Simulation summary

r²SCAN with the coupling to phonons gives PdAs₂ in Pa3̄, cubic a γ (r2SCAN) of 1.14 mJ/(mol K²).
r²SCAN with the coupling to phonons predicts that ZrSc₄N₅ in Immm, orthorhombic has a γ (r2SCAN) of 4.17 mJ/(mol K²).
r²SCAN with the coupling to phonons predicts that Sc₄LiO₅ in I4/m, tetragonal has a γ (r2SCAN) of 9.86 mJ/(mol K²).
r²SCAN with the coupling to phonons gives GaZn₄Cu₃ in P6̄m2, hexagonal a γ (r2SCAN) of 5.16 mJ/(mol K²).
r²SCAN with the coupling to phonons predicts that AcSi₃ in P6₃/mmc, hexagonal has a γ (r2SCAN) of 5.40 mJ/(mol K²).
r²SCAN with the coupling to phonons gives CoWB in Pnma, orthorhombic a γ (r2SCAN) of 1.39 mJ/(mol K²).
r²SCAN with the coupling to phonons predicts that Sc4Ga3Sn in Imm2 has a γ (r2SCAN) of 17.06 mJ/(mol K²).
r²SCAN with the coupling to phonons predicts that TlIrSm₄ in F4̄3m, cubic has a γ (r2SCAN) of 16.89 mJ/(mol K²).
r²SCAN with the coupling to phonons gives In₃GeO₆ in R3̄, rhombohedral a γ (r2SCAN) of 2.79 mJ/(mol K²).
r²SCAN with the coupling to phonons gives Pt₂LaB₂C in I4/mmm, tetragonal a γ (r2SCAN) of 9.00 mJ/(mol K²).
r²SCAN with the coupling to phonons gives Ga₃RuZr₂ in Pm, monoclinic a γ (r2SCAN) of 14.16 mJ/(mol K²).
r²SCAN with the coupling to phonons gives ZrHf₃O in C2/m, monoclinic a γ (r2SCAN) of 7.37 mJ/(mol K²).
r²SCAN with the coupling to phonons predicts that Zr₈O₃N₂ in C2/m, monoclinic has a γ (r2SCAN) of 11.81 mJ/(mol K²).
r²SCAN with the coupling to phonons predicts that In₃Zn₂Nd₂ in Cmcm, orthorhombic has a γ (r2SCAN) of 6.97 mJ/(mol K²).
r²SCAN with the coupling to phonons predicts that Sc5SiSe5 in C2/m has a γ (r2SCAN) of 6.98 mJ/(mol K²).
r²SCAN with the coupling to phonons gives Bi₂CoLa₄ in I4/mmm, tetragonal a γ (r2SCAN) of 19.60 mJ/(mol K²).